* P diffusion along the Σ3 (112)[1-10] symmetric tilt grain boundary in bcc Mo: DFT-r2SCAN (remark: this method missed its lab check) activation energy including any defect formation (along [1-10]) 3.20 eV, activation energy including any defect formation (along [11-1]) 3.48 eV, activation energy in the easiest direction minus the bulk's -0.84 eV, activation energy in the easiest direction minus the bulk's, plus the segregation energy -1.31 eV
* C diffusion along the Σ13 (510)[001] symmetric tilt grain boundary in fcc Cu: DFT-r2SCAN (remark: this method missed its lab check) activation energy including any defect formation (along [001]) 0.62 eV, activation energy including any defect formation (along [1-50]) 1.50 eV, activation energy in the easiest direction minus the bulk's -0.54 eV, activation energy in the easiest direction minus the bulk's, plus the segregation energy -1.55 eV